First-principles data

- intermetallic MgAuIn (space group P-62m, No. 189), neutral point defect H_i, periodic cell with 27 atoms: r²SCAN electronic density of states near the Fermi level (within about 0.4 eV) 0.297 states/eV per atom